Simulation summary

At the DFT (LDA) level, beta-Sn (I41/amd) (at 3 GPa) shows a lowest zone-center optical phonon frequency (negative if imaginary) of 47.80 cm^-1.